Computed values

Crystal, Space group, Theory, Result
RbZnP, "P4/nmm, No. 129", DFT (PBEsol), energy of formation -0.38 eV/atom
AuAlS2, "R-3m, No. 166", DFT (PBEsol), hole mass (harmonic mean over directions) 0.602 m_e; shear modulus (Hill average) 30.51 GPa; Young's modulus (Hill average) 81.88 GPa; elastic constant C11 113.9 GPa; elastic constant C12 38.81 GPa